{"compound": "ordered PbZr0.5Ti0.5O3", "space_group": "Amm2", "system": "(010) surface, 4.0 Å film", "method": "DFT-LDA", "remark": "doubtful: it includes the strain energy of another functional's geometry", "surface energy γ [J m⁻²]": 1.2}
{"compound": "Pb6S5Se", "space_group": "C2/m", "system": "(100) surface, 6.4 Å film", "method": "DFT (PBE)", "surface energy γ [J m⁻²]": 0.6}
{"compound": "ordered CdS0.5Se0.5", "space_group": "Pmc21", "system": "(010) surface, 14.6 Å film", "method": "PET-OMat-S (machine-learned potential)", "surface energy γ [J m⁻²]": 0.3}
{"compound": "omega-phase Ti", "system": "(11-20) surface, 6.9 Å film", "observed": "Ti (phase not stated): mean surface energy 1.69 J/m² (at melting point)", "method": "PET-MAD-S 1.6 (machine-learned potential)", "surface energy γ [J m⁻²]": 2.4}
{"compound": "TaNb2P3", "space_group": "P-6m2", "system": "(11-20) surface, 6.7 Å film", "method": "SevenNet-0 (machine-learned potential)", "surface energy γ [J m⁻²]": 1.9}
{"compound": "NiAs-type CrSb", "system": "(11-20) surface, 4.0 Å film", "method": "r2SCAN meta-GGA", "remark": "doubtful: it includes the strain energy of another functional's geometry", "surface energy γ [J m⁻²]": 0.7}
{"compound": "delafossite CuInO2", "space_group": "R-3m", "system": "(11-20) surface, 9.9 Å film", "method": "PBE+D3(BJ)", "remark": "doubtful: it includes the strain energy of another functional's geometry", "surface energy γ [J m⁻²]": 1.1}
{"compound": "Zr2BC", "space_group": "R-3m", "system": "(10-10) surface, 5.8 Å film", "method": "WC", "remark": "doubtful: it includes the strain energy of another functional's geometry", "surface energy γ [J m⁻²]": 3.3}
{"compound": "Heusler MnCo2Si", "space_group": "Fm-3m", "system": "(110) surface, 3.9 Å film", "method": "MACE-MPA-0 (machine-learned potential)", "surface energy γ [J m⁻²]": 1.8}
{"compound": "B33 ZrNi", "space_group": "Cmcm", "system": "(010) surface, 15.0 Å film", "method": "DFT (PBE)", "surface energy γ [J m⁻²]": 1.6}
{"compound": "NbW", "space_group": "Cmmm", "system": "(100) surface, 11.2 Å film", "method": "WC", "surface energy γ [J m⁻²]": 3.8}
{"compound": "CsCl-type FeAl", "system": "(110) surface, 10.2 Å film", "method": "DFT-LDA", "remark": "doubtful: it includes the strain energy of another functional's geometry", "surface energy γ [J m⁻²]": 2.5}